First-principles data

r2SCAN meta-GGA gives tetragonal LaRuGa (P4/nmm, #129) a total magnetic moment per atom of 0.00 Bohr magnetons per atom.

r²SCAN+D4 gives Sc2SeS2 (C2/m) a total magnetic moment per atom of 0.00 Bohr magnetons per atom.

r²SCAN+rVV10 predicts that Sn3O4 (P21/c) has a total magnetic moment per atom of 0.00 Bohr magnetons per atom.

r2SCAN meta-GGA predicts that cubic silver zinc iodide (Ag2ZnI4) (Fd-3m, #227) has a total magnetic moment per atom of 0.00 Bohr magnetons per atom.

r2SCAN meta-GGA gives orthorhombic potassium dihydrogen orthovanadate (KVO2(OH)2) (P2_12_12_1, #19) a total magnetic moment per atom of 0.00 Bohr magnetons per atom.

r2SCAN meta-GGA predicts that rhombohedral RbYO2 (R-3m, #166) has a total magnetic moment per atom of 0.00 Bohr magnetons per atom.

r2SCAN meta-GGA predicts that tetragonal K2Sr2Ta3O10 (I4/mmm, #139) has a total magnetic moment per atom of 0.00 Bohr magnetons per atom.

r2SCAN meta-GGA gives tetragonal RaAl2Ge2 (I4/mmm, #139) a total magnetic moment per atom of 0.00 Bohr magnetons per atom.

r²SCAN+rVV10 gives monoclinic diarsenic triselenide a total magnetic moment per atom of 0.00 Bohr magnetons per atom.

r2SCAN meta-GGA gives ScBe5 (P6/mmm) a total magnetic moment per atom of 0.00 Bohr magnetons per atom.

DFT-LDA gives monoclinic Na5C2H3Cl5 (P2/m, #10) a total magnetic moment per atom of 0.00 Bohr magnetons per atom.

DFT (PBE) gives cubic ZrNi2As (Fm-3m, #225) a total magnetic moment per atom of 0.00 Bohr magnetons per atom.

r²SCAN+rVV10 predicts that tetragonal CsIr2Sb2 (I4/mmm, #139) has a total magnetic moment per atom of 0.00 Bohr magnetons per atom.

r2SCAN meta-GGA gives cubic Sr2FeH6 (Fm-3m, #225) a total magnetic moment per atom of 0.00 Bohr magnetons per atom.

r2SCAN meta-GGA predicts that hexagonal TiNbMoB6 (P-6m2, #187) has a total magnetic moment per atom of 0.00 Bohr magnetons per atom.

r2SCAN meta-GGA predicts that rhombohedral KTh4As5 (R-3m, #166) has a total magnetic moment per atom of 0.00 Bohr magnetons per atom.

r²SCAN+rVV10 gives monoclinic Ra(OH)2 (C2, #5) a total magnetic moment per atom of 0.00 Bohr magnetons per atom.

r2SCAN meta-GGA gives zinc-blende aluminum monophosphide (F-43m, #216) a total magnetic moment per atom of 0.00 Bohr magnetons per atom.

r²SCAN+rVV10 predicts that hexagonal LaPtH (P-6m2, #187) has a total magnetic moment per atom of 0.00 Bohr magnetons per atom.

r2SCAN meta-GGA gives Cd2SnO4 (Pbam) a total magnetic moment per atom of 0.00 Bohr magnetons per atom.

r²SCAN+rVV10 predicts that monoclinic barium monouranate (BaUO4) (P2_1/c, #14) has a total magnetic moment per atom of 0.00 Bohr magnetons per atom.

r²SCAN+rVV10 predicts that tetragonal ZnBeS2 (I-42d, #122) has a total magnetic moment per atom of 0.00 Bohr magnetons per atom.

r2SCAN meta-GGA predicts that tetragonal Zr2Sb (I4/mmm, #139) has a total magnetic moment per atom of 0.00 Bohr magnetons per atom.

r2SCAN meta-GGA gives rhombohedral MgCu4As2 (R-3m, #166) a total magnetic moment per atom of 0.00 Bohr magnetons per atom.

r2SCAN meta-GGA gives orthorhombic YUAsTe2 (Cmcm, #63) a total magnetic moment per atom of 0.00 Bohr magnetons per atom.

BEEF-vdW gives orthorhombic SrCa2Pd (Cmcm, #63) a total magnetic moment per atom of 0.00 Bohr magnetons per atom.

r²SCAN+rVV10 gives orthorhombic thallium cadmium triiodide (TlCdI3) (Pnma, #62) a total magnetic moment per atom of 0.00 Bohr magnetons per atom.

r²SCAN+rVV10 predicts that tetragonal CaPtBe (I4_1md, #109) has a total magnetic moment per atom of 0.00 Bohr magnetons per atom.

r²SCAN+rVV10 gives orthorhombic Cd(ClO3)2 (Fdd2, #43) a total magnetic moment per atom of 0.00 Bohr magnetons per atom.

DFT (PBE) predicts that trigonal LuZr2Mo6 (P-3m1, #164) has a total magnetic moment per atom of 0.00 Bohr magnetons per atom.

r2SCAN meta-GGA predicts that trigonal Na3Ce2Th (P-3m1, #164) (remark: the magnetic order is undecided) has a total magnetic moment per atom of 0.47 Bohr magnetons per atom.

HSE06 hybrid DFT predicts that orthorhombic Cd2SbO2(PO4) (Cmc2_1, #36) has a total magnetic moment per atom of 0.00 Bohr magnetons per atom.